Within HISS, an O vacancy near the interface between monoclinic HfO₂(001) and amorphous SiO₂, HfO₂ on top (0.8 Å into the monoclinic HfO2 from interface 2) (remark: one site in one model; the same calculation in HSE06 missed its lab check) is found to have a transition level above valence band of monoclinic HfO2 (0/-1) of 6.12 eV.